With DFT-PBE, we obtain for substitutional B on the Al site (site 1 of 4) in Al8 Ta1 Ti1 [#10] (substituted fraction x = 1/32) a substitution energy of 1.53 eV.
Calculations on a (001)-oriented Li1 Na2 Ni3 O6 surface [#2] (18.6 Å thick film) with DFT-PBEsol yield a calculated band gap of 0.00 eV.
With DFT-PBEsol, we obtain for Ga1 Lu1 O3 [#8] (remark: doubtful) a hole mass (harmonic mean over directions) of 1.201 m_e.
Calculations on the (100) surface of ThFe2CSi [Cmcm] (7.7 Å film) with DFT-PBEsol yield a work function of 4.12 eV.
Calculations on neutral interstitial H in Mg1 Se2 Zn1 [#156] (36-atom supercell) with DFT-PBEsol yield a calculated widest gap near the Fermi level of 0.765 eV and a calculated gap between filled and empty levels of 0.589 eV.
With PET-OMAD-S (machine-learned potential), we obtain for a (11-20)-oriented As1 Bi1 Ga1 In1 surface [#160] (13.2 Å thick film) a surface energy of 0.41 J/m2.
Calculations on Mg2 S1 Se1 [#156] with PBE+D3(BJ) yield a calculated band gap of 2.54 eV.
Calculations on a (110)-oriented In1 N3 Sc1 Y1 surface [#107] (9.4 Å thick film) with DFT (LDA) yield a calculated band gap of 0.83 eV.
Calculations on a (110)-oriented Ag1 Cu1 Ti4 surface [#123] (8.2 Å thick film) with DFT-PBEsol yield a density of states within about 0.2 eV of the Fermi level of 1.447 states/eV per atom.
With HSE06@PBE, we obtain for a sheet of InI [Cmcm] (1 layer) an ionization energy of 5.26 eV.
Calculations on Ag3 Cu1 O2 [#166] with PBE+U yield a highest zone-centre vibration of the computed cell of 596.6 cm⁻¹ and an energy of mixing from Cu2O and Ag2O in the Pn-3m structure of -9.673 meV/atom.
With DFT (r2SCAN), we obtain for a two-dimensional crystal of Mo1 S1 Te1 [#8] (number of layers: 1) a calculated band gap of 1.32 eV.
Calculations on substitutional Ga on the Sn site in Cu2ZnSnS4 (CZTS) [#82] (substituted fraction x = 1/4) with PET-OMat-S+D3(BJ) (machine-learned potential) yield a substitution energy of -0.75 eV.
With DFT-PBE, we obtain for the (100) facet of Li2GeO3 (lithium metagermanate) [#36] (4.8 Å thick film) an electron affinity of 2.28 eV.
Calculations on a (111)-oriented Cd1 Mg3 surface [#221] (12.5 Å thick film) with DFT (LDA) (remark: doubtful) yield a density of states within about 0.2 eV of the Fermi level of 0.450 states/eV per atom.
Calculations on a two-dimensional crystal of Cl1 Ga1 Te1 [#58] (2L) with PBE+D3(BJ) yield a hole mass (harmonic mean over directions) of 0.285 m_e.
With SevenNet-l3i5 (machine-learned potential), we obtain for a neutral Ba vacancy defect in cubic perovskite barium zirconate (relative to the pure elements, supercell of 40 atoms) a formation energy of 7.50 eV.
Calculations on substitutional Sb on the Si site in Ge2 N4 Si1 [#11] (substituted fraction x = 1/4) with DFT-PBEsol yield a calculated widest gap near the Fermi level of 1.268 eV and a calculated gap between filled and empty levels of 0.000 eV.
Calculations on a neutral S-on-Se antisite in a sheet of Mo3Se2S4 (36-atom cell) with hybrid DFT (HSE06) (remark: doubtful) yield an electron affinity of 4.01 eV.
With DFT-PBEsol, we obtain for Cd2 P3 [#12] a formation energy of 0.12 eV/atom.
Calculations on Ag1 Br2 K1 [#164] with DFT-PBEsol yield a mean electron effective mass of 0.29 m_e.
Calculations on C2 Ir1 Y1 [#38] with optB88-vdW (remark: doubtful: it includes the strain energy of another functional's geometry) yield a formation energy of -0.41 eV/atom.
With DFT-PBE, we obtain for a neutral As vacancy defect in As1 Co2 Cu2 Sb1 [#99] (relative to the pure elements, supercell of 24 atoms) a formation energy of 2.63 eV.
Calculations on a (010)-oriented Ni1 Pt1 Si2 surface [#26] (5.8 Å thick film) with DFT-PBEsol yield a work function of 4.81 eV.
With DFT (LDA), we obtain for a two-dimensional crystal of Hf1 S8 Sn3 an electron affinity of 6.13 eV.
With DFT (r2SCAN), we obtain for a neutral P vacancy defect in Cs1 O8 P2 Sb1 [#147] (relative to the pure elements, supercell of 36 atoms) a formation energy of 12.01 eV.
Calculations on Ga1 In1 N2 [#166] with DFT-PBE (remark: doubtful: it includes the strain energy of another functional's geometry) yield a formation energy of 0.22 eV/atom.
Calculations on the (001) facet of Mo (molybdenum) (11.1 Å thick film) with DFT (LDA) yield a work function of 4.23 eV. In the lab, it shows a work function of 4.5 eV (single crystal, (001) face, thermionic emission).
Calculations on Ca2 Co1 O12 Si4 Zn1 [#5] with DFT-PBEsol (remark: doubtful: the gap is so narrow that the bands may be crossed or inverted) yield a calculated band gap of 0.11 eV.
Calculations on Sc2In [P63/mmc] with DFT (LDA) yield a calculated band gap of 0.00 eV.
With DFT-PBE, we obtain for a neutral Si vacancy defect (site 5 of 5) in Si5 Sn1 [#157] (36-atom supercell) a mean outward shift of the defect site's first shell of neighbours of -0.026 Å and a largest shift of a host atom of 0.153 Å.
With PBE+D3(BJ), we obtain for a sheet of I-Cu2WS4 [I-42m] (2 layers) an ionization energy of 5.69 eV.